Computed values

Crystal & Space group & Method & Remark & Bulk modulus B$_0$ [GPa] \\
\hline
Ca$_3$AuSn$_3$Ge$_2$ & P-62m & PBEsol & - & 56 \\
Zr4CuSe4S4 & F-43m & SevenNet-l3i5 (machine-learned potential) & - & 59 \\
TaPd$_2$Au & Fmmm & HSE12s & - & 223 \\
Rh$_4$PdPt$_3$O$_8$ & R-3m & MACE-MPA-0 (machine-learned potential) & - & 150 \\
MgSnP & R-3m & PET-MAD-S 1.6 (machine-learned potential) & - & 53 \\
CaRuCoSi$_2$ & I-4m2 & PET-OMat-S (machine-learned potential) & - & 113 \\
TaNb$_7$Ru & Imm2 & PET-OMat-S (machine-learned potential) & - & 189 \\
K$_2$MnF$_5$ & P4/mmm & r²SCAN & not the ground state & 27 \\
VZn3Ga3 & R-3m & HSEsol & - & 110 \\
V$_2$NAs & P6$_3$/mmc & PBEsol & - & 224 \\
V$_4$Mo$_5$ & I4/mmm & PBEsol & - & 246 \\
Cu$_2$Ag$_4$ZnO$_8$ & I4/mmm & MACE-MPA-0 (machine-learned potential) & - & 98 \\
Ti2W10AlCu3 & Fmm2 & PBEsol & - & 249 \\
Rb3Li3Zn2CdS6 & F222 & PET-MAD-S 1.6 (machine-learned potential) & - & 30 \\
MgZrN$_2$ & R-3m & PBEsol & - & 189 \\
Pt5Cu & C2/m & MEAM (force field) & - & 253 \\
Sr$_2$Zr$_3$O$_8$ & C2/m & MACE-MPA-0+D3(BJ) (machine-learned potential) & - & 102 \\
Cs2CuAuI6 & I4/mmm & PBEsol & - & 14 \\
Ni$_6$Ag$_2$Co$_3$CuSn$_4$ & Cm & PET-OMat-S (machine-learned potential) & - & 137 \\
SrRh$_2$Ga$_2$ & P4/nmm & PBEsol & - & 108 \\
LuCuCoP$_2$ & I-4m2 & PBEsol & - & 161 \\
NaMg$_2$AlSe$_4$ & I-42m & PBEsol & - & 39 \\
ordered Cd$_{0.2}$Hg$_{0.8}$Te & I-4m2 & PBEsol & - & 42 \\
ordered CdS$_{0.8}$Se$_{0.2}$ & I-4 & PET-MAD-S 1.6 (machine-learned potential) & - & 58 \\
Fe$_2$Pt$_2$Pd$_5$ & C2/m & EAM (force field) & - & 224 \\
BaAl2Po4 & I422 & PET-MAD-S 1.6 (machine-learned potential) & - & 22 \\
NaLiNb2Se4 & P-3m1 & PET-MAD-S 1.6 (machine-learned potential) & - & 68 \\
TaPd & P4/mmm & PBEsol & - & 230 \\
ordered Ba$_{0.5}$Sr$_{0.5}$TlI$_3$ & R3 & r²SCAN & - & 15 \\
HfTiN$_2$Se & C2/m & PET-OMat-S (machine-learned potential) & - & 138 \\
TaV$_2$Ir$_3$Rh$_3$Co$_3$ & P-1 & PBEsol & - & 303 \\
BeZn$_4$S$_3$Te$_2$ & R3m & PET-OMat-S (machine-learned potential) & - & 57 \\